Relaxed structures from a DFT study of interstitial Cr in Al4Sb3As (P-43m)

They can include metastable forms and reference structures, such as a clean host or a free molecule. Learned potentials proposed many of the starting structures, and made any amorphous part.

A periodic cell (Al48As12CrSb36, charge +2, atomic moments summing to 3.3 μB), relaxed in r2SCAN+rVV10:
97
Lattice="6.0351 12.0703 6.0351 6.0351 6.0351 -12.0703 -6.0351 12.0703 -6.0351" pbc="T T T"
Al 1.33 19.494 -16.709
Sb 0.006 15.101 -15.088
Sb 3.015 18.146 -15.085
Al 4.557 13.534 -13.53
Al 1.416 16.676 -13.494
As 6.002 12.082 -12.076
Sb 3.002 15.105 -12.07
As -0.035 18.098 -12.062
Sb 3.023 21.121 -12.122
Al 4.545 10.645 -10.651
Al 1.424 13.527 -10.625
Al -1.48 16.639 -10.616
Al 4.59 16.633 -10.608
Al 1.43 19.526 -10.646
Al 4.614 22.718 -10.64
Sb 5.977 9.053 -9.055
Sb 3.004 12.085 -9.057
Sb 3.034 18.12 -9.07
Sb 0.031 21.131 -9.069
Sb 6.02 21.122 -9.065
Sb 3.025 24.134 -9.066
Sb 9.047 24.132 -9.051
Sb -3.028 12.074 -9.04
Sb -0.022 15.09 -9.038
Sb 6.059 15.072 -9.05
Al 4.546 7.455 -7.468
Al 1.451 10.608 -7.499
Al -1.434 13.49 -7.464
Al 4.57 13.534 -7.497
Al 1.468 16.653 -7.513
Al 7.486 16.662 -7.483
Al 4.588 19.561 -7.475
Al 10.6 19.57 -7.5
Al 1.462 22.697 -7.478
Al 7.463 22.701 -7.488
Al 4.592 25.591 -7.488
Al 7.371 10.676 -7.435
Sb 9.044 15.067 -6.053
As 0.052 18.146 -6.078
As 12.019 18.061 -6.076
As -0.003 6.038 -6.029
Sb 3.006 9.05 -6.027
Sb -3.015 9.067 -6.025
As 0.027 12.068 -6.037
As 5.992 12.108 -5.996
Sb -3.023 15.087 -5.987
Sb 3.025 15.108 -6.035
As 6.035 18.104 -6.042
Sb 3.028 21.137 -6.028
Sb 9.029 21.12 -6.045
As 6.027 24.146 -6.036
Al 1.429 7.483 -4.579
Al -1.427 10.643 -4.61
Al 4.572 10.607 -4.573
Al 1.485 13.498 -4.607
Al 7.491 13.532 -4.567
Al 10.596 16.631 -4.582
Al -1.331 16.711 -4.642
Al 4.601 16.665 -4.583
Al 1.477 19.57 -4.575
Al 7.471 19.552 -4.59
Al 4.591 22.707 -4.578
Sb 0.014 3.014 -3.008
Sb 3.006 6.032 -3.004
Sb -0.017 9.069 -3.013
Sb 3.027 12.069 -2.999
Cr -3.015 15.086 -3.021
Sb 0.057 15.09 -3.014
Sb 6.035 15.094 -3.013
Sb -3.011 18.062 -3.018
Sb 3.035 18.115 -3.015
Sb 9.036 18.095 -3.03
Sb -0.011 21.106 -3.026
Sb 6.028 21.121 -3.022
Al 4.594 7.495 -1.478
Al 1.47 10.595 -1.45
Al 1.449 22.669 -1.46
Al 1.417 4.611 -1.43
Al -1.331 13.459 -1.398
Al 4.604 13.518 -1.441
Al 1.494 16.682 -1.42
Al 7.475 16.662 -1.441
Al -1.42 19.537 -1.426
Al 4.594 19.564 -1.435
Sb 3.038 9.034 0.009
As 0.051 12.028 0.044
As 6.044 12.064 0.002
Sb 3.041 15.085 0.011
Sb 9.043 15.079 -0.014
As 0.032 18.114 0.006
Al 1.433 7.462 1.42
Al 4.594 10.625 1.447
Al 7.486 13.517 1.447
Al 1.473 13.535 1.467
Al 4.601 16.665 1.46
Al 1.466 19.568 1.465
Sb 3.021 12.062 3.015

A periodic cell (Al48As12CrSb36, charge +1, atomic moments summing to 3.8 μB), relaxed in r2SCAN+rVV10:
97
Lattice="6.0351 12.0703 6.0351 6.0351 6.0351 -12.0703 -6.0351 12.0703 -6.0351" pbc="T T T"
Al 1.391 19.503 -16.711
Sb 0.002 15.092 -15.082
Al 4.579 13.527 -13.524
Al 1.435 16.661 -13.502
Sb 3.016 9.06 -12.066
As 0 12.075 -12.068
Sb 3.013 15.093 -12.07
As -0.007 18.103 -12.061
Sb 3.018 21.125 -12.065
Al 4.583 10.641 -10.635
Al 1.446 13.52 -10.623
Al 4.582 16.647 -10.611
Al -1.457 16.653 -10.617
Al 1.436 19.544 -10.621
Al 4.6 22.708 -10.62
Sb -0.002 9.056 -9.054
Sb 6.025 9.057 -9.054
Sb -3.015 12.078 -9.053
Sb 3.017 12.072 -9.054
Sb -0.001 15.088 -9.054
Sb 3.022 18.113 -9.057
Sb 6.034 21.129 -9.051
Sb 3.021 24.141 -9.052
Sb 3.015 6.042 -9.049
Sb 6.039 15.086 -9.049
Al 4.584 7.474 -7.469
Al 1.452 10.618 -7.489
Al -1.435 13.51 -7.484
Al 4.573 13.53 -7.489
Al 1.46 16.652 -7.498
Al 7.48 16.662 -7.48
Al 4.589 19.557 -7.481
Al 1.449 22.697 -7.481
Al 7.48 22.699 -7.479
Al 4.588 25.591 -7.48
Al 7.429 10.676 -7.431
As 0.035 18.138 -6.068
Sb 3.016 3.02 -6.036
As 0 6.04 -6.033
Sb -3.013 9.058 -6.032
Sb 3.016 9.052 -6.036
As 0.008 12.068 -6.041
As 6.003 12.102 -6.002
Sb -3.021 15.091 -6.044
Sb 3.014 15.095 -6.031
Sb 9.05 15.086 -6.039
As 6.035 18.108 -6.034
Sb 3.022 21.131 -6.039
Al 1.445 7.485 -4.587
Al -1.432 10.626 -4.599
Al 4.573 10.616 -4.576
Al 1.451 13.509 -4.6
Al 7.489 13.531 -4.572
Al 10.608 16.648 -4.575
Al -1.394 16.712 -4.644
Al 4.589 16.662 -4.586
Al 1.464 19.567 -4.58
Al 7.481 19.558 -4.587
Al 4.59 22.699 -4.588
Sb 0.003 3.025 -3.018
Sb -3.017 6.034 -3.016
Sb 3.015 6.038 -3.017
Sb -0.001 9.057 -3.019
Sb 6.041 9.06 -3.022
Sb -3.018 12.067 -3.018
Sb 3.014 12.078 -3.014
Cr -3.015 15.092 -3.022
Sb 0.008 15.09 -3.019
Sb 6.032 15.096 -3.014
Sb 3.019 18.106 -3.014
Sb -0.005 21.122 -3.021
Al 1.434 4.605 -1.45
Al 4.582 7.496 -1.462
Al 1.46 10.612 -1.454
Al 1.458 22.683 -1.46
Al -1.394 13.466 -1.395
Al 4.589 13.523 -1.446
Al 1.451 16.672 -1.434
Al 7.481 16.663 -1.443
Al -1.436 19.556 -1.435
Al 4.589 19.557 -1.445
As -0.007 6.045 -0.006
Sb 3.022 9.051 0.003
As 0.033 12.041 0.033
As 6.036 12.073 -0.001
Sb 3.019 15.094 -0.001
As 0.007 18.114 0.007
Al 1.436 7.488 1.435
Al 4.59 10.627 1.444
Al 7.482 13.523 1.447
Al 4.59 16.663 1.446
Al 1.461 13.531 1.462
Al 1.456 19.561 1.457
Sb 3.017 6.043 3.015
Sb 3.019 12.065 3.018
Al 4.575 13.533 4.576
As 6.002 12.039 6.003

A periodic cell (Al24As6CrSb18, charge +3, net moment 3 μB), relaxed in HSE06 with forces of up to 0.11 eV/Å left:
49
Lattice="-6.0351 -6.0351 6.0351 -6.0351 6.0351 6.0351 -6.0351 0 -12.0703" pbc="T T T"
Sb -9.033 -0.008 -9.063
Al -7.499 1.451 -7.49
As -5.997 0.037 -6.098
Sb -9.088 -3.02 -6.028
Sb -9.055 3.02 -6.033
Al -10.732 -4.681 -4.699
Al -7.417 -1.374 -4.691
Al -10.657 1.436 -4.634
Al -4.594 1.455 -4.605
Sb -3.034 -0.008 -3.07
Sb -12.039 -3.017 -3.044
Cr -9.048 -3.026 -3.044
Sb -6.066 -3.014 -3.036
Sb -15.07 -0.006 -3.013
Sb -9.054 -0.031 -3.039
Sb -12.069 3.023 -3.046
Al -13.509 1.456 -1.475
Al -10.631 4.579 -1.476
Al -10.688 -1.377 -1.385
Al -4.597 -1.399 -1.448
Al -7.449 1.437 -1.444
Sb -9.015 -3.019 -0.053
As -12.108 0.036 0.019
As -6.009 0.029 -0.003
Sb -9.05 3.022 -0.044
Al -13.507 -1.458 1.434
Al -7.435 -1.402 1.432
Al -10.605 1.451 1.414
Al -7.484 4.562 1.437
Al -4.562 1.463 1.453
Sb -12.067 -3.015 3.003
Sb -6.032 -3.028 2.996
Sb -15.086 0.047 2.994
Sb -9.067 -0.008 2.982
Sb -6.032 3.008 2.995
Al -7.513 -4.583 4.539
Al -7.505 1.464 4.536
Al -10.58 -1.481 4.571
Al -4.632 -1.402 4.559
Al -4.58 4.563 4.552
Al -13.407 1.355 4.657
Sb -9.016 -3.028 6.041
As -6.06 0.03 5.992
Sb -9.086 3.008 5.983
As -6.098 5.974 5.956
As -12.003 -0.06 6.068
Al -7.469 -1.4 7.44
Al -10.589 1.454 7.486
Al -7.52 4.555 7.454

A periodic cell (Al24As6CrSb18, charge +2, net moment 4 μB), relaxed in HSE06:
49
Lattice="-6.0351 -6.0351 6.0351 -6.0351 6.0351 6.0351 -6.0351 0 -12.0703" pbc="T T T"
Sb -9.077 -0.039 -9.02
Al -7.556 1.433 -7.454
As -6.02 0.028 -6.068
Sb -9.096 -3.029 -5.964
Sb -9.088 3.006 -5.983
Al -10.77 -4.657 -4.616
Al -7.387 -1.414 -4.624
Al -10.672 1.414 -4.577
Al -4.594 1.444 -4.59
Sb -12.149 -3.025 -2.993
Cr -9.06 -3.027 -3.004
Sb -9.063 -0.053 -3.004
Sb -15.104 -0.006 -2.966
Sb -3.022 -0.006 -3.041
Sb -12.082 3.004 -2.988
Sb -6.047 3.003 -3.019
Al -10.737 -1.415 -1.384
Al -4.56 -1.426 -1.425
Al -13.534 1.444 -1.415
Al -7.455 1.413 -1.429
Al -10.631 4.572 -1.436
Sb -9.032 -3.028 -0.042
As -6.009 -0.002 0.014
Sb -9.038 3.006 -0.023
As -12.106 0.026 0.059
Al -7.446 -1.438 1.443
Al -10.571 1.432 1.446
Al -13.531 -1.462 1.464
Al -4.584 1.44 1.485
Al -7.487 4.551 1.464
Sb -6.046 -3.035 3.032
Sb -15.1 0.038 3.031
Sb -9.051 -0.039 3.014
Sb -12.012 3.01 3.022
Sb -6.046 2.996 3.033
Al -7.519 -4.587 4.581
Al -10.604 -1.492 4.588
Al -4.646 -1.437 4.621
Al -13.393 1.377 4.645
Al -7.508 1.44 4.58
Al -4.603 4.552 4.599
Sb -9.069 2.995 6.037
As -6.109 5.977 6.013
Sb -9.059 -3.04 6.063
As -12.019 -0.059 6.085
As -6.083 -0.001 6.051
Al -7.531 -1.427 7.489
Al -10.608 1.448 7.518
Al -7.523 4.544 7.511

A periodic cell (Al24As6CrSb18, charge +1, net moment 5 μB), relaxed in HSE06:
49
Lattice="-6.0351 -6.0351 6.0351 -6.0351 6.0351 6.0351 -6.0351 0 -12.0703" pbc="T T T"
Sb -9.065 -0.019 -9.037
Al -7.515 1.435 -7.47
Sb -9.074 -3.025 -6.034
As -6.021 0.012 -6.049
Sb -9.069 3.003 -6.017
Al -10.692 -4.65 -4.621
Al -7.444 -1.416 -4.621
Al -10.65 1.436 -4.584
Al -4.596 1.436 -4.562
Sb -12.102 -3.025 -3.007
Cr -9.06 -3.025 -3.003
Sb -15.098 -0.018 -2.995
Sb -9.064 0.002 -3.004
Sb -3.029 -0.018 -3.013
Sb -12.084 3.004 -3.006
Sb -6.044 3.004 -3.001
Al -10.681 -1.417 -1.386
Al -4.588 -1.444 -1.42
Al -13.531 1.436 -1.445
Al -7.477 1.436 -1.422
Al -10.633 4.556 -1.435
Sb -9.053 -3.026 0.028
As -12.106 0.012 0.042
As -6.035 -0.004 0.02
Sb -9.059 3.003 0.01
Al -13.528 -1.479 1.463
Al -7.472 -1.445 1.468
Al -10.612 1.434 1.464
Al -4.589 1.44 1.472
Al -7.497 4.557 1.474
Sb -6.046 -3.035 3.032
Sb -15.099 -0.024 3.031
Sb -9.062 -0.019 3.03
Sb -12.061 3.01 3.035
Sb -6.046 2.996 3.032
Al -7.509 -4.593 4.587
Al -10.612 -1.479 4.597
Al -4.619 -1.445 4.596
Al -7.502 1.441 4.592
Al -4.595 4.557 4.59
Al -13.471 1.384 4.652
As -6.057 -0.004 6.043
Sb -9.07 2.998 6.043
As -6.079 5.991 6.021
Sb -9.057 -3.037 6.056
As -12.048 -0.045 6.078
Al -7.504 -1.444 7.483
Al -10.619 1.442 7.512
Al -7.514 4.556 7.501

A periodic cell (Al24As6CrSb18, net moment 4 μB), relaxed in HSE06:
49
Lattice="-6.0351 -6.0351 6.0351 -6.0351 6.0351 6.0351 -6.0351 0 -12.0703" pbc="T T T"
Sb -9.051 -0.008 -9.043
Al -7.493 1.462 -7.482
As -6.008 0.04 -6.06
Sb -9.07 -3.014 -6.036
Sb -9.057 3.013 -6.027
Al -10.683 -4.639 -4.634
Al -7.43 -1.412 -4.637
Al -10.635 1.45 -4.59
Al -4.578 1.466 -4.586
Sb -12.08 -3.016 -3.022
Cr -9.049 -3.016 -3.02
Sb -15.084 -0.002 -3.005
Sb -9.053 0.012 -3.015
Sb -3.017 -0.003 -3.028
Sb -12.075 3.015 -3.017
Al -10.673 -1.414 -1.393
Al -4.578 -1.43 -1.438
Al -7.467 1.45 -1.441
Al -13.524 1.465 -1.445
Al -10.624 4.567 -1.445
Sb -9.032 -3.014 0.004
As -12.098 0.039 0.032
As -6.019 0.009 0.003
Sb -9.045 3.013 -0.006
Al -7.456 -1.43 1.449
Al -13.514 -1.47 1.45
Al -1.474 -1.467 1.454
Al -4.575 1.445 1.46
Al -10.608 1.461 1.45
Al -7.483 4.567 1.464
Sb -12.062 -3.019 3.021
Sb -6.035 -3.018 3.021
Sb -15.087 -0.007 3.02
Sb -9.049 -0.007 3.009
Sb -12.057 3.019 3.024
Sb -6.035 3.007 3.021
Al -7.492 -4.593 4.577
Al -10.59 -1.467 4.586
Al -4.61 -1.43 4.589
Al -13.454 1.395 4.64
Al -7.494 1.447 4.582
Al -4.583 4.568 4.574
Sb -9.039 -3.025 6.045
As -6.048 0.009 6.035
Sb -9.066 3.012 6.033
As -6.069 5.986 6.006
As -12.031 -0.05 6.066
Al -7.49 -1.43 7.477
Al -10.612 1.443 7.499

A periodic cell (Al24As6CrSb18, charge +4), relaxed in HSE06 with forces of up to 0.20 eV/Å left:
49
Lattice="-6.0351 -6.0351 6.0351 -6.0351 6.0351 6.0351 -6.0351 0 -12.0703" pbc="T T T"
Sb -9.038 -0.015 -9.061
Al -7.504 1.437 -7.484
As -5.99 0.027 -6.093
Sb -9.082 -3.041 -5.999
Sb -9.061 3.024 -6.038
Al -10.727 -4.666 -4.674
Al -7.475 -1.348 -4.7
Al -10.669 1.434 -4.651
Al -4.614 1.464 -4.607
Sb -3.039 -0.002 -3.084
Sb -12.084 3.03 -3.065
Sb -12.01 -3.033 -3.035
Cr -8.881 -2.982 -3.034
Sb -6.125 -3.019 -3.009
Sb -15.077 -0.004 -3.021
Sb -9.057 -0.023 -3.027
Al -13.497 1.433 -1.484
Al -10.641 4.569 -1.485
Al -10.67 -1.402 -1.423
Al -4.61 -1.371 -1.44
Al -7.444 1.437 -1.428
Sb -8.995 -3.017 -0.086
As -12.093 0.026 0.009
As -6.01 0.043 0.01
Sb -9.059 3.03 -0.045
Al -13.498 -1.469 1.418
Al -1.486 -1.457 1.402
Al -7.422 -1.396 1.432
Al -10.616 1.443 1.404
Al -7.488 4.561 1.44
Al -4.557 1.475 1.469
Sb -12.078 -3.008 3.014
Sb -6.042 -3.033 3.004
Sb -9.08 -0.01 2.974
Sb -15.088 0.056 2.966
Sb -6.037 3.015 2.999
Al -7.498 1.455 4.53
Al -7.518 -4.581 4.552
Al -10.575 -1.485 4.575
Al -4.631 -1.405 4.563
Al -4.585 4.571 4.551
Al -13.466 1.28 4.68
As -6.062 0.018 5.993
Sb -9.088 3.006 5.959
As -6.091 5.989 5.952
Sb -9.014 -3.027 6.055
As -11.985 -0.065 6.081
Al -7.462 -1.407 7.452
Al -10.59 1.477 7.487

A periodic cell (Al24As6CrSb18, charge +4, net moment 4 μB), relaxed in HSE06 with forces of up to 0.18 eV/Å left:
49
Lattice="-6.0351 -6.0351 6.0351 -6.0351 6.0351 6.0351 -6.0351 0 -12.0703" pbc="T T T"
Sb -9.034 -0.013 -9.062
Al -7.484 1.453 -7.497
As -5.993 0.042 -6.104
Sb -9.084 -3.02 -6.024
Sb -9.052 3.003 -6.036
Al -10.74 -4.678 -4.708
Al -7.406 -1.364 -4.698
Al -10.655 1.418 -4.64
Al -4.59 1.46 -4.617
Sb -12.034 -3.016 -3.052
Sb -3.035 -0.006 -3.074
Cr -9.015 -3.01 -3.046
Sb -6.069 -3.014 -3.028
Sb -15.073 -0.005 -3.011
Sb -9.051 -0.039 -3.034
Sb -12.057 3.004 -3.044
Sb -6.048 3.007 -3.044
Al -13.51 1.457 -1.464
Al -10.625 4.606 -1.47
Al -10.701 -1.372 -1.383
Al -4.601 -1.392 -1.442
Al -7.445 1.423 -1.437
Sb -9.015 -3.016 -0.057
As -12.11 0.038 0.019
As -6.006 0.026 0.003
Sb -9.057 3.003 -0.041
Al -13.512 -1.43 1.426
Al -7.437 -1.398 1.418
Al -10.623 1.448 1.419
Al -7.476 4.574 1.444
Al -4.565 1.457 1.454
Sb -6.038 -3.032 2.996
Sb -9.066 -0.012 2.985
Sb -15.09 0.057 2.991
Sb -6.032 2.998 2.997
Al -7.5 1.456 4.543
Al -7.507 -4.585 4.556
Al -10.591 -1.467 4.569
Al -4.63 -1.4 4.571
Al -4.591 4.576 4.551
Al -13.407 1.35 4.665
Sb -9.031 -3.033 6.042
As -6.06 0.02 5.99
Sb -9.077 3 5.984
As -6.098 5.972 5.958
As -12.007 -0.066 6.066
Al -7.469 -1.394 7.437
Al -10.603 1.452 7.472
Al -7.509 4.57 7.454

A periodic cell (Al24As6CrSb18, charge -1, net moment 3 μB), relaxed in HSE06:
49
Lattice="-6.0351 -6.0351 6.0351 -6.0351 6.0351 6.0351 -6.0351 0 -12.0703" pbc="T T T"
Sb -9.049 -0.008 -9.049
Al -7.488 1.447 -7.486
As -6.006 0.027 -6.059
Sb -9.065 -3.01 -6.042
Sb -9.05 3.012 -6.034
Al -10.668 -4.636 -4.626
Al -7.437 -1.406 -4.632
Al -10.637 1.453 -4.596
Al -4.577 1.454 -4.581
Sb -12.081 -3.014 -3.02
Cr -9.048 -3.008 -3.02
Sb -15.091 0 -3.011
Sb -9.051 0.016 -3.016
Sb -3.012 -0.001 -3.021
Sb -12.077 3.014 -3.015
Al -10.664 -1.407 -1.399
Al -4.583 -1.43 -1.438
Al -13.526 1.453 -1.448
Al -7.466 1.453 -1.434
Al -10.625 4.567 -1.446
Sb -9.038 -3.011 0.012
As -12.097 0.026 0.027
As -6.021 0.014 0.009
Sb -9.054 3.012 0.003
Al -13.512 -1.47 1.449
Al -7.461 -1.432 1.451
Al -10.615 1.446 1.455
Al -4.574 1.457 1.459
Al -7.488 4.565 1.462
Sb -12.06 -3.021 3.021
Sb -6.033 -3.021 3.02
Sb -15.086 -0.025 3.019
Sb -9.052 -0.006 3.018
Sb -12.057 3.021 3.024
Sb -6.033 3.008 3.02
Al -7.485 -4.583 4.581
Al -10.599 -1.47 4.588
Al -4.606 -1.431 4.589
Al -13.471 1.398 4.632
Al -7.493 1.458 4.582
Al -4.58 4.567 4.577
Sb -9.038 -3.026 6.043
As -6.047 0.014 6.032
Sb -9.065 3.011 6.03
As -6.061 5.993 6.012
As -12.042 -0.043 6.062
Al -7.485 -1.432 7.478
Al -10.618 1.454 7.492
Al -7.502 4.564 7.487

A periodic cell (Al24As6CrSb18, charge -1, net moment 5 μB), relaxed in HSE06:
49
Lattice="-6.0351 -6.0351 6.0351 -6.0351 6.0351 6.0351 -6.0351 0 -12.0703" pbc="T T T"
Sb -9.035 -0.01 -9.043
Al -7.471 1.497 -7.506
As -5.993 0.084 -6.081
Sb -9.079 -3.002 -6.019
Sb -9.045 3.014 -6.031
Al -10.693 -4.642 -4.657
Al -7.411 -1.4 -4.651
Al -10.621 1.459 -4.584
Al -4.571 1.496 -4.605
Sb -12.047 -3.007 -3.04
Cr -9.046 -3.011 -3.014
Sb -6.053 -3.007 -2.997
Sb -15.071 -0.006 -2.991
Sb -9.054 0 -3.011
Sb -3.029 -0.003 -3.039
Sb -12.07 3.02 -3.017
Al -10.688 -1.404 -1.368
Al -4.589 -1.424 -1.441
Al -7.48 1.45 -1.448
Al -13.533 1.502 -1.428
Al -10.616 4.581 -1.45
Sb -9.022 -3.003 -0.015
As -6.021 0.01 0.002
Sb -9.056 3.016 -0.004
As -12.117 0.084 0.053
Al -13.518 -1.457 1.458
Al -7.46 -1.425 1.45
Al -4.568 1.426 1.46
Al -10.633 1.487 1.47
Al -7.485 4.555 1.477
Sb -12.065 -3.014 3.021
Sb -6.038 -3.026 3.022
Sb -15.092 0.01 3.016
Sb -9.06 -0.008 3.009
Sb -6.038 2.985 3.019
Al -7.487 -4.628 4.574
Al -10.577 -1.48 4.599
Al -4.607 -1.431 4.584
Al -7.5 1.435 4.587
Al -4.586 4.546 4.556
Al -13.447 1.372 4.657
Sb -9.021 -3.04 6.048
As -6.044 0.015 6.035
Sb -9.091 2.998 6.032
As -6.077 5.941 5.983
As -12.016 -0.097 6.09
Al -7.481 -1.43 7.477
Al -10.612 1.405 7.511
Al -7.522 4.546 7.473

A periodic cell (Al24As6CrSb18, charge +4, net moment 2 μB), relaxed in HSE06:
49
Lattice="-6.0351 -6.0351 6.0351 -6.0351 6.0351 6.0351 -6.0351 0 -12.0703" pbc="T T T"
Sb -9.035 -0.021 -9.037
Al -7.487 1.445 -7.47
As -5.996 0.039 -6.076
Sb -9.085 -3.018 -5.999
Sb -9.047 3.006 -6.013
Al -10.731 -4.682 -4.68
Al -7.41 -1.367 -4.67
Al -10.659 1.418 -4.622
Al -4.596 1.456 -4.59
Sb -3.033 -0.006 -3.05
Sb -12.035 -3.014 -3.027
Cr -9.049 -3.019 -3.018
Sb -6.067 -3.009 -3.008
Sb -15.071 -0.006 -2.985
Sb -9.052 -0.033 -3.014
Sb -12.058 3.004 -3.022
Sb -6.047 3.006 -3.012
Al -10.692 -1.372 -1.36
Al -4.597 -1.395 -1.414
Al -7.445 1.421 -1.405
Al -13.507 1.453 -1.44
Al -10.631 4.6 -1.444
Sb -9.016 -3.018 -0.031
As -12.104 0.038 0.042
As -6 0.025 0.029
Sb -9.058 3.01 -0.015
Al -13.505 -1.435 1.448
Al -7.43 -1.401 1.443
Al -10.619 1.445 1.442
Al -4.567 1.455 1.483
Al -7.472 4.57 1.465
Sb -6.035 -3.036 3.017
Sb -9.069 -0.02 3.004
Sb -15.086 0.05 3.017
Sb -6.034 3 3.02
Al -7.5 -4.589 4.584
Al -10.593 -1.468 4.599
Al -4.639 -1.404 4.597
Al -7.503 1.456 4.559
Al -4.591 4.566 4.574
Al -13.408 1.355 4.684
As -6.068 0.023 6.009
Sb -9.073 2.997 6.011
As -6.089 5.972 5.982
Sb -9.032 -3.041 6.063
As -12.01 -0.062 6.089
Al -7.469 -1.397 7.457
Al -10.6 1.447 7.494
Al -7.504 4.568 7.476

A periodic cell (Al24As6CrSb18, charge +3, net moment 3 μB), relaxed in DD-RSH-CAM:
49
Lattice="-6.0351 -6.0351 6.0351 -6.0351 6.0351 6.0351 -6.0351 0 -12.0703" pbc="T T T"
Sb -9.035 -0.007 -9.064
Al -7.504 1.451 -7.487
Sb -9.083 -3.027 -6.059
As -5.986 0.042 -6.109
Sb -9.05 3.019 -6.027
Al -10.74 -4.677 -4.714
Al -7.406 -1.367 -4.709
Al -10.645 1.435 -4.632
Al -4.604 1.45 -4.591
Sb -3.027 -0.014 -3.065
Sb -12.06 3.019 -3.052
Sb -12.052 -3.022 -3.039
Cr -9.049 -3.021 -3.042
Sb -6.051 -3.018 -3.044
Sb -15.076 -0.014 -3.017
Sb -9.054 -0.038 -3.039
Sb -6.045 3.019 -3.027
Al -13.501 1.45 -1.487
Al -10.621 4.581 -1.483
Al -10.697 -1.371 -1.369
Al -4.599 -1.396 -1.446
Al -7.46 1.434 -1.447
Sb -9.021 -3.028 -0.019
As -12.117 0.041 0.029
As -6.013 0.033 -0.007
Sb -9.053 3.019 -0.05
Al -13.517 -1.453 1.441
Al -7.429 -1.394 1.435
Al -10.6 1.452 1.409
Al -4.567 1.465 1.449
Al -7.488 4.557 1.43
Sb -6.034 -3.032 2.995
Sb -9.066 -0.007 2.984
Sb -15.087 0.058 2.996
Sb -6.034 3.01 2.995
Al -7.513 -4.582 4.542
Al -7.499 1.465 4.542
Al -10.585 -1.479 4.569
Al -4.639 -1.393 4.555
Al -4.576 4.556 4.559
Al -13.398 1.36 4.671
As -6.101 5.97 5.949
Sb -9.018 -3.028 6.042
As -6.056 0.033 5.998
Sb -9.086 3.008 5.983
As -12 -0.065 6.074
Al -7.466 -1.399 7.439
Al -10.589 1.454 7.484
Al -7.515 4.556 7.455

A periodic cell (Al24As6CrSb18, charge +2, net moment 4 μB), relaxed in DD-RSH-CAM:
49
Lattice="-6.0351 -6.0351 6.0351 -6.0351 6.0351 6.0351 -6.0351 0 -12.0703" pbc="T T T"
Sb -9.077 -0.039 -9.022
Al -7.558 1.431 -7.453
As -6.013 0.033 -6.072
Sb -9.095 -3.027 -5.975
Sb -9.089 3.007 -5.984
Al -10.772 -4.664 -4.625
Al -7.384 -1.407 -4.631
Al -10.671 1.415 -4.577
Al -4.592 1.445 -4.586
Sb -12.153 -3.024 -2.994
Cr -9.061 -3.028 -3.004
Sb -15.103 -0.008 -2.967
Sb -9.063 -0.043 -3.004
Sb -3.022 -0.008 -3.04
Sb -12.082 3.004 -2.99
Sb -6.047 3.004 -3.016
Al -10.74 -1.407 -1.377
Al -4.56 -1.424 -1.421
Al -13.536 1.445 -1.419
Al -7.456 1.414 -1.428
Al -10.63 4.568 -1.437
Sb -9.033 -3.026 -0.03
As -6.012 -0.001 0.015
Sb -9.037 3.007 -0.022
As -12.113 0.031 0.063
Al -7.447 -1.438 1.445
Al -10.569 1.43 1.445
Al -13.532 -1.466 1.465
Al -4.585 1.439 1.484
Al -7.487 4.551 1.466
Sb -6.046 -3.034 3.032
Sb -15.1 0.029 3.031
Sb -9.05 -0.039 3.016
Sb -12.008 3.01 3.023
Sb -6.046 2.995 3.033
Al -7.52 -4.586 4.58
Al -10.602 -1.494 4.589
Al -4.645 -1.438 4.619
Al -7.507 1.439 4.581
Al -4.603 4.551 4.598
Al -13.391 1.37 4.654
As -6.08 -0.001 6.05
Sb -9.069 2.994 6.035
As -6.114 5.972 6.008
Sb -9.058 -3.041 6.065
As -12.014 -0.063 6.09
Al -7.531 -1.424 7.485
Al -10.607 1.449 7.519
Al -7.525 4.543 7.51

A periodic cell (Al24As6CrSb18, charge +1, net moment 5 μB), relaxed in DD-RSH-CAM:
49
Lattice="-6.0351 -6.0351 6.0351 -6.0351 6.0351 6.0351 -6.0351 0 -12.0703" pbc="T T T"
Sb -9.065 -0.02 -9.038
Al -7.516 1.433 -7.47
As -6.02 0.014 -6.051
Sb -9.074 -3.025 -6.042
Sb -9.07 3.004 -6.017
Al -10.693 -4.652 -4.624
Al -7.443 -1.415 -4.622
Al -10.651 1.437 -4.586
Al -4.597 1.435 -4.56
Sb -12.109 -3.025 -3.007
Cr -9.06 -3.026 -3.003
Sb -15.099 -0.018 -2.995
Sb -9.063 0.009 -3.004
Sb -3.028 -0.018 -3.012
Sb -12.084 3.005 -3.007
Sb -6.043 3.005 -3
Al -10.682 -1.415 -1.384
Al -4.587 -1.442 -1.418
Al -13.53 1.435 -1.446
Al -7.476 1.437 -1.42
Al -10.634 4.555 -1.434
Sb -9.053 -3.025 0.036
As -12.107 0.014 0.043
As -6.034 -0.004 0.021
Sb -9.058 3.003 0.011
Al -13.527 -1.48 1.462
Al -7.47 -1.444 1.469
Al -10.611 1.433 1.463
Al -4.59 1.44 1.472
Al -7.495 4.557 1.473
Sb -6.046 -3.035 3.032
Sb -15.099 -0.031 3.031
Sb -9.061 -0.019 3.031
Sb -12.053 3.01 3.036
Sb -6.046 2.996 3.032
Al -7.508 -4.593 4.587
Al -10.613 -1.478 4.598
Al -4.621 -1.444 4.595
Al -7.502 1.44 4.592
Al -4.596 4.558 4.59
Al -13.469 1.383 4.654
As -6.058 -0.004 6.043
Sb -9.07 2.997 6.043
As -6.081 5.989 6.019
Sb -9.058 -3.038 6.056
As -12.046 -0.046 6.079
Al -7.505 -1.443 7.482
Al -10.619 1.442 7.512
Al -7.514 4.556 7.5
